[r2SCAN+U] monoclinic SrLaFeSnO6 [Pc, no. 7], at T = 300 K: cubic forces at classical thermal displacements percent of harmonic = 15, four phonon percent of heat carrying phonons scattering = 6, tunnelling percent of conductivity = 13
[r²SCAN] Cu3TaTeS3 [R3m], at 600 K: cubic forces at classical thermal displacements percent of harmonic = 27, four phonon percent of heat carrying phonons scattering = 17, tunnelling percent of conductivity = 4
[r2SCAN+rVV10] tetragonal cadmium zinc tin antimonide (CdZnSn2Sb4) [I-4, no. 82], at T = 300 K: cubic forces at classical thermal displacements percent of harmonic = 19, four phonon percent of heat carrying phonons scattering = 19, tunnelling percent of conductivity = 1
[r2SCAN+U] trigonal lanthanum cobalt iridium oxide (LaCoIrO6) [P312, no. 149], at T = 300 K: cubic forces at classical thermal displacements percent of harmonic = 15, four phonon percent of heat carrying phonons scattering = 6, tunnelling percent of conductivity = 3
[r²SCAN] cubic HfOS (hafnium oxysulfide) [P2_13, no. 198], at T = 300 K: cubic forces at classical thermal displacements percent of harmonic = 13, four phonon percent of heat carrying phonons scattering = 3, tunnelling percent of conductivity = 1
[r2SCAN+rVV10] CuMoTeO6 [P21212], at 300 K: cubic forces at classical thermal displacements percent of harmonic = 15, four phonon percent of heat carrying phonons scattering = 16, tunnelling percent of conductivity = 18
[r²SCAN] BeO [F-43m], at 300 K: cubic forces at classical thermal displacements percent of harmonic = 12, four phonon percent of heat carrying phonons scattering = 5, tunnelling percent of conductivity = 0.00
[r²SCAN] cubic intermetallic LaAuSn [F-43m, no. 216], at T = 300 K: cubic forces at classical thermal displacements percent of harmonic = 17, four phonon percent of heat carrying phonons scattering = 14, tunnelling percent of conductivity = 2
[r2SCAN+rVV10] hexagonal Rb2S2 (rubidium disulfide) [P-62m, no. 189], at T = 300 K: cubic forces at classical thermal displacements percent of harmonic = 29, four phonon percent of heat carrying phonons scattering = 14, tunnelling percent of conductivity = 14
[r²SCAN] orthorhombic magnesium mercury sulfide (MgHgS2) [Pna2_1, no. 33], at T = 300 K: cubic forces at classical thermal displacements percent of harmonic = 26, four phonon percent of heat carrying phonons scattering = 27, tunnelling percent of conductivity = 16
[r2SCAN+U] CaNi2O4 [P2/c], at 600 K: cubic forces at classical thermal displacements percent of harmonic = 21, four phonon percent of heat carrying phonons scattering = 7, tunnelling percent of conductivity = 22
[r²SCAN] Sr3Al2P4 [C2/c], at 300 K: cubic forces at classical thermal displacements percent of harmonic = 18, four phonon percent of heat carrying phonons scattering = 8, tunnelling percent of conductivity = 7